Calculated properties

formula  space group  theory  result
Mg3ZnGa4  C2/m  DFT-r2SCAN  imaginary part of the dielectric constant due to interband transitions at 3 eV 11; imaginary part of the dielectric constant due to interband transitions at 5 eV 2.4
CaPd4Cu2  I4/mmm  DFT-r2SCAN  imaginary part of the dielectric constant due to interband transitions at 3 eV 11; imaginary part of the dielectric constant due to interband transitions at 5 eV 5.7
SrYB12  Fm-3m  DFT-r2SCAN  imaginary part of the dielectric constant due to interband transitions at 0.5 eV 9.0; imaginary part of the dielectric constant due to interband transitions at 0.75 eV 18; imaginary part of the dielectric constant due to interband transitions at 1 eV 4.6; imaginary part of the dielectric constant due to interband transitions at 1.25 eV 1.9; imaginary part of the dielectric constant due to interband transitions at 1.5 eV 1.1; imaginary part of the dielectric constant due to interband transitions at 2 eV 0.88
Hf6MoPd  I4/mmm  DFT-r2SCAN  imaginary part of the dielectric constant due to interband transitions at 3 eV 15; imaginary part of the dielectric constant due to interband transitions at 5 eV 9.4
MgRh4Zn2Al  P4/mmm  DFT-r2SCAN  imaginary part of the dielectric constant due to interband transitions at 3 eV 11; imaginary part of the dielectric constant due to interband transitions at 5 eV 4.5
CaHgGe  P63mc  DFT-r2SCAN  imaginary part of the dielectric constant due to interband transitions at 0.5 eV 3.1; imaginary part of the dielectric constant due to interband transitions at 0.75 eV 9.4; imaginary part of the dielectric constant due to interband transitions at 1 eV 11; imaginary part of the dielectric constant due to interband transitions at 1.25 eV 16; imaginary part of the dielectric constant due to interband transitions at 1.5 eV 21; imaginary part of the dielectric constant due to interband transitions at 2 eV 33
Hf2Zr3Rh2  C2/m  DFT-r2SCAN  imaginary part of the dielectric constant due to interband transitions at 0.5 eV 79; imaginary part of the dielectric constant due to interband transitions at 0.75 eV 54; imaginary part of the dielectric constant due to interband transitions at 1 eV 39; imaginary part of the dielectric constant due to interband transitions at 1.25 eV 33; imaginary part of the dielectric constant due to interband transitions at 1.5 eV 28; imaginary part of the dielectric constant due to interband transitions at 2 eV 22
LaPdPtSi  P4/nmm  DFT-r2SCAN  imaginary part of the dielectric constant due to interband transitions at 0.5 eV 50; imaginary part of the dielectric constant due to interband transitions at 0.75 eV 20; imaginary part of the dielectric constant due to interband transitions at 1 eV 14; imaginary part of the dielectric constant due to interband transitions at 1.25 eV 14; imaginary part of the dielectric constant due to interband transitions at 1.5 eV 13; imaginary part of the dielectric constant due to interband transitions at 2 eV 15
Nb4Mn5Al  P4/mmm  DFT-r2SCAN  imaginary part of the dielectric constant due to interband transitions at 0.5 eV 61; imaginary part of the dielectric constant due to interband transitions at 0.75 eV 47; imaginary part of the dielectric constant due to interband transitions at 1 eV 42; imaginary part of the dielectric constant due to interband transitions at 1.25 eV 36; imaginary part of the dielectric constant due to interband transitions at 1.5 eV 35; imaginary part of the dielectric constant due to interband transitions at 2 eV 32
NbV3Mn4  Pmmm  DFT-r2SCAN  imaginary part of the dielectric constant due to interband transitions at 0.5 eV 52; imaginary part of the dielectric constant due to interband transitions at 0.75 eV 34; imaginary part of the dielectric constant due to interband transitions at 1 eV 26; imaginary part of the dielectric constant due to interband transitions at 1.25 eV 18; imaginary part of the dielectric constant due to interband transitions at 1.5 eV 18; imaginary part of the dielectric constant due to interband transitions at 2 eV 19
PdGe3Te4  Imm2  r2SCAN+rVV10  imaginary part of the dielectric constant due to interband transitions at 0.5 eV 92; imaginary part of the dielectric constant due to interband transitions at 0.75 eV 79; imaginary part of the dielectric constant due to interband transitions at 1 eV 65; imaginary part of the dielectric constant due to interband transitions at 1.25 eV 65; imaginary part of the dielectric constant due to interband transitions at 1.5 eV 61; imaginary part of the dielectric constant due to interband transitions at 2 eV 30
YScCuZn  F-43m  DFT-r2SCAN  imaginary part of the dielectric constant due to interband transitions at 3 eV 7.9; imaginary part of the dielectric constant due to interband transitions at 5 eV 6.7
MgZn6Ga2  Immm  DFT-r2SCAN  imaginary part of the dielectric constant due to interband transitions at 3 eV 9.1; imaginary part of the dielectric constant due to interband transitions at 5 eV 1.6
HfTiCSe  P-3m1  DFT-r2SCAN  imaginary part of the dielectric constant due to interband transitions at 3 eV 8.5; imaginary part of the dielectric constant due to interband transitions at 5 eV 12
Zr6Ge2B  P-62m  DFT-r2SCAN  imaginary part of the dielectric constant due to interband transitions at 0.5 eV 47; imaginary part of the dielectric constant due to interband transitions at 0.75 eV 26; imaginary part of the dielectric constant due to interband transitions at 1 eV 21; imaginary part of the dielectric constant due to interband transitions at 1.25 eV 24; imaginary part of the dielectric constant due to interband transitions at 1.5 eV 30; imaginary part of the dielectric constant due to interband transitions at 2 eV 24
MgIr2Ga  P4/mmm  DFT-r2SCAN  imaginary part of the dielectric constant due to interband transitions at 3 eV 12; imaginary part of the dielectric constant due to interband transitions at 5 eV 6.7